With rev-vdW-DF2, we obtain for CH2C(C)CH* → CH2C(C)C* + H* on Ru(10-15) a stretched C-H bond length in the TS geometry (bond breaking) of 1.65 Å, a TS imaginary mode frequency with a frozen slab (absolute value) of 807 cm^-1, a net Bader charge of the adsorbate at the transition state of -1.12 e and a ZPE difference between transition state and initial state of -0.16 eV.